compound; symmetry; system; theory; average in-plane normal stress (+ tensile, − compressive) [GPa]
Sn3Si4C3; R3m; ε_biax = +2% in the (0001) plane; r²SCAN+SOC; 3.554
CdZn2In2O6; R3m; ε_biax = +3% in the (11-20) plane; r²SCAN; 5.428